First-principles data

Mn2FeCo (P4mm), +1.5% biaxial strain in the (110) plane, other dimensions held
functional: DFT-PBEsol
computed E_gap: 0.00 eV

K2AgLuCl6 (Fm-3m), at p = 1 GPa
functional: PBE+D3
cell volume per atom: 28.0 Å^3/atom

Al7P3Sb4 (R3m), in the Ga7P3Sb4 lattice
functional: DFT-PBEsol
computed E_gap: 0.28 eV

ordered Sr0.5Ca0.5HfO3 (P4mm), in the SrCaTi2O6 lattice
functional: DFT-r2SCAN
computed E_gap: 4.55 eV

ordered In0.75Ga0.25P0.5As0.5 (P3m1)
functional: DFT-PBEsol
computed E_gap: 0.00 eV

wurtzite AlN (P6_3mc), (10-10) in-plane biaxial strain of +1%, no out-of-plane cell relaxation
functional: DFT-PBEsol
CBM effective mass: 0.28 m_0

LaLuO3 (I4/mcm)
functional: vdW-DF-cx
E_form: -3.70 eV atom⁻¹

CdAl4 (R-3m), +2% uniaxial strain along [11-20]
functional: SevenNet-l3i5 (machine-learned potential)
cell volume per atom: 18.4 Å^3/atom